Simulation summary

Task: estimate the PET-OMAD-S (machine-learned potential) result for K2HCl in R-3m, no. 166.
Answer: Voigt–Reuss–Hill shear modulus 9.69 GPa, Hill-averaged Young's modulus 24.05 GPa, elastic stiffness c11 26.42 GPa, elastic stiffness c12 8.80 GPa, elastic stiffness c13 10.32 GPa and elastic stiffness c33 27.54 GPa